Calculated properties

Calculations on the gas-phase dissociative ionization e⁻ + CoCp(SMe2) → Co(SMe2) + Cp⁺ + 2 e⁻ with ωB97M-V//ωB97X-D3(BJ) (remark: not checked against measurements; a ground state's spin is unsure) yield a thermochemical threshold energy at 0 K of 12.05 eV. With CCSD(T)//ωB97X-D3(BJ), we obtain for the gas-phase dissociative electron attachment e⁻ + ZrCl2(OMe)2 → ZrCl(OMe)2⁻ + Cl (remark: not checked against measurements) a thermochemical threshold energy at 0 K of 4.41 eV. With ωB97M-V//ωB97X-D3(BJ), we obtain for gas-phase CO⁺ formation via e⁻ + Cr(CO)4(NH3) → Cr(CO)3(NH3) + CO⁺ + 2e⁻ (remark: not checked against measurements) a thermochemical threshold energy at 0 K of 15.58 eV. Calculations on the gas-phase dissociative ionization e⁻ + As(SMe)3 → As(SMe)2⁺ + SMe + 2 e⁻ with PBE0-D3(BJ)//ωB97X-D3(BJ) (remark: not checked against measurements) yield a thermochemical threshold energy at 0 K of 9.23 eV. Calculations on the gas-phase dissociative ionization e⁻ + Co(iPr-amd)2 → Co(iPr-amd)⁺ + iPr-amd + 2 e⁻ (iPr-amd: N,N'-diisopropylacetamidinato) with r2SCAN-D4//ωB97X-D3(BJ) (remark: not checked against measurements) yield a thermochemical threshold energy at 0 K of 9.84 eV. With B2GP-PLYP-D3(BJ)//ωB97X-D3(BJ), we obtain for the gas-phase ion-pair formation e⁻ + SbCl2(NEt2) → SbCl(NEt2)⁺ + Cl⁻ + e⁻ (remark: not checked against measurements) a thermochemical threshold energy at 0 K of 6.48 eV. With B2GP-PLYP-D3(BJ)//ωB97X-D3(BJ), we obtain for the gas-phase dissociative ionization e⁻ + BBr3(NHMe2) → BBr3 + HNMe2⁺ + 2 e⁻ (remark: not checked against measurements) a thermochemical threshold energy at 0 K of 9.64 eV. With r2SCAN-D4//ωB97X-D3(BJ), we obtain for the gas-phase dissociative ionization e⁻ + CrCp(CO)2(NO) → Cr(CO)2(NO) + Cp⁺ + 2 e⁻ (remark: not checked against measurements; the double hybrid and the other functionals disagree) a thermochemical threshold energy at 0 K of 13.01 eV. Calculations on Fe(NO)2⁻ formation from gaseous Fe(CO)(NO)2 by electron-induced dipolar dissociation with loss of CO⁺ with ωB97M-V//ωB97X-D3(BJ) (remark: not checked against measurements; spin-contaminated) yield a thermochemical threshold energy at 0 K of 13.31 eV. Calculations on the gas-phase dissociative ionization e⁻ + InMe2(SiMe3) → InMe2⁺ + SiMe3 + 2 e⁻ with CCSD(T)//ωB97X-D3(BJ) (remark: not checked against measurements) yield a thermochemical threshold energy at 0 K of 8.53 eV. With r2SCAN-D4//ωB97X-D3(BJ), we obtain for the gas-phase dissociative ionization e⁻ + ScCl2(NHtBu) → ScCl(NHtBu) + Cl⁺ + 2 e⁻ (remark: not checked against measurements) a thermochemical threshold energy at 0 K of 18.39 eV. With r2SCAN-D4//ωB97X-D3(BJ), we obtain for the gas-phase dissociative ionization e⁻ + Se(NEtMe)2 → Se(NEtMe)⁺ + NEtMe + 2 e⁻ (remark: not checked against measurements) a thermochemical threshold energy at 0 K of 9.10 eV. Calculations on the gas-phase dissociative ionization e⁻ + Sc(NEtMe)2(OH) → Sc(NEtMe)(OH)⁺ + NEtMe + 2 e⁻ with ωB97M-V//ωB97X-D3(BJ) (remark: not checked against measurements) yield a thermochemical threshold energy at 0 K of 8.95 eV. With CCSD(T)//ωB97X-D3(BJ), we obtain for the gas-phase dissociative electron attachment e⁻ + Sc(OH)(OEt)2 → Sc(OEt)2 + OH⁻ (remark: not checked against measurements) a thermochemical threshold energy at 0 K of 3.71 eV. With B2GP-PLYP-D3(BJ)//ωB97X-D3(BJ), we obtain for the gas-phase ion-pair formation e⁻ + Cu(acac)(py) → Cu(py)⁺ + acac⁻ + e⁻ (acac: acetylacetonato, py: pyridine) (remark: not checked against measurements) a thermochemical threshold energy at 0 K of 6.89 eV. With CCSD(T)//ωB97X-D3(BJ), we obtain for the gas-phase dissociative ionization e⁻ + ZrF4(NCMe) → ZrF3(NCMe)⁺ + F + 2 e⁻ (NCMe: acetonitrile) (remark: not checked against measurements) a thermochemical threshold energy at 0 K of 12.39 eV. Calculations on the gas-phase dissociative ionization e⁻ + PMe2(tBu) → PMe2⁺ + tBu + 2 e⁻ with CCSD(T)//ωB97X-D3(BJ) (remark: not checked against measurements) yield a thermochemical threshold energy at 0 K of 10.82 eV. With ωB97M-V//ωB97X-D3(BJ), we obtain for the gas-phase ion-pair formation e⁻ + Ge(NMe2)2 → Ge(NMe2)⁻ + NMe2⁺ (rearranged) + e⁻ (remark: not checked against measurements; a ground state's spin is unsure) a thermochemical threshold energy at 0 K of 8.36 eV. With r2SCAN-D4//ωB97X-D3(BJ), we obtain for the gas-phase dissociative ionization e⁻ + Ge(hmds)(OH) → Ge(hmds)⁺ + OH + 2 e⁻ (hmds: bis(trimethylsilyl)amido) (remark: not checked against measurements) a thermochemical threshold energy at 0 K of 10.00 eV. Calculations on the gas-phase dissociative ionization e⁻ + Se(NHMe)(NEtMe) → Se(NHMe) + NEtMe⁺ (rearranged) + 2 e⁻ with ωB97M-V//ωB97X-D3(BJ) (remark: not checked against measurements) yield a thermochemical threshold energy at 0 K of 7.01 eV. With ωB97M-V//ωB97X-D3(BJ), we obtain for Pt(CO)2⁻ formation by DEA to Pt(CO)2(py) with loss of pyridine in the gas phase (py: pyridine) (remark: not checked against measurements) a thermochemical threshold energy at 0 K of -0.26 eV. Calculations on the gas-phase dissociative electron attachment e⁻ + SiI(OMe)3 → Si(OMe)3⁻ + I with CCSD(T)//ωB97X-D3(BJ) (remark: not checked against measurements) yield a thermochemical threshold energy at 0 K of 2.13 eV. Calculations on the gas-phase dissociative electron attachment e⁻ + PdCl2(tmeda) → PdCl2⁻ + tmeda (tmeda: tetramethylethylenediamine) with ωB97M-V//ωB97X-D3(BJ) (remark: not checked against measurements) yield a thermochemical threshold energy at 0 K of -1.04 eV. With B2GP-PLYP-D3(BJ)//ωB97X-D3(BJ), we obtain for the gas-phase DEA channel WF6(thf) + e⁻ → WF6⁻ + THF (thf: tetrahydrofuran) (remark: not checked against measurements) a thermochemical threshold energy at 0 K of -2.76 eV.